DFT results

formula, case, method, remark, result
"hydroxylated monoclinic HfO2(-111), with 2.3 terminal OH and 2.3 bridging OH per nm²", "surface O atom (bonded to 2 H and Hf; donating an H bond to Cl; 0.1 Å above the adsorbate-free surface's top heavy atom) beside reacted GeCl4 (split into Cl3Ge (on Hf and O) and Cl (on Hf)), coverage 0.76 per nm²", HSE06 ΔSCF on r2SCAN+rVV10 geometries, "its lab check passed, but had no case like this; other products may be lower", "O 1s BE (vs. E_vac of the adsorbate-free surface, one-point calibration to experiment) 538.79 eV; O 1s chemical shift referenced to the substrate's own O 1s line 3.60 eV"
zinc-blende InP, "(C_P–S_P) defect complex, charge 0, atom: C with 4 In at 2.21 to 2.24 Å, part of the defect", HSE06 ΔSCF on r2SCAN geometries, such values missed their lab check; one k-point can split like atoms by about 0.3 eV, ΔEB(C 1s) relative to C_P (q = -1) 0.31 eV
reaction SiH₃Cl* → SiH₃* + Cl* on Ni-terminated δ-Ni₂Si(100) (axes b < a < c) precovered with 5.7 CO per nm², cell cross-section 1.05 nm^2, harmonic transition-state theory on r2SCAN+rVV10//rev-vdW-DF2, "the same calculation in rev-vdW-DF2 missed its lab check on clean surfaces' barriers; the layer rearranges into a higher form than its reference, and a lower one may exist; the barrier may be too high, as the path starts above the reactants' lowest state; no saddle was found on the path", "300 °C reverse rate constant per site at unit coverages, log10(k/s⁻¹) 5.2"
the reaction Hf(N(CH3)2)3(Cp)* → Hf(N(CH3)2)3* + (Cp)* on Si-terminated HfSi(210) (axes b < c < a), -, harmonic transition-state theory on r2SCAN+rVV10//rev-vdW-DF2, the same calculation in rev-vdW-DF2 missed its lab check on barriers; DFT didn't follow the whole path, "lg(k_fwd/s⁻¹) at 200 °C 7.8; lg(k_fwd/s⁻¹) at 300 °C 8.7; lg(k_fwd/s⁻¹) at 400 °C 9.3; 300 °C reverse rate constant per site at unit coverages, log10(k/s⁻¹) -5.0; log10 of the reactive sticking coefficient at 300 °C 0.0"